{"compound": "strontium tin titanium oxide (Sr2SnTiO6)", "space_group": "No. 99", "method": "DFT-PBE", "static dielectric constant κ": 45}
{"compound": "ordered Mg0.8Cd0.2O", "space_group": "No. 71", "method": "DFT (LDA)", "static dielectric constant κ": 14}